Computed values

At the r2SCAN+rVV10 level, amorphous Si87N13 at 2.263 g/cm³ (remark: a learned potential made the glass) shows a Young's modulus of 118.004 GPa, an average bond length of 2.259 Å, an energy of formation ΔEf of 0.032 eV atom⁻¹ and a scalar pressure of -3.084 GPa.
At the r2SCAN+rVV10 level, B8C86H6 glass (at.%, 3.199 g/cm3) (remark: a learned potential made the glass) shows a Young's modulus of 766.466 GPa, an average coordination number of 3.872, an average bond length of 1.530 Å, an energy of formation ΔEf of 0.517 eV atom⁻¹ and a scalar pressure of 22.505 GPa.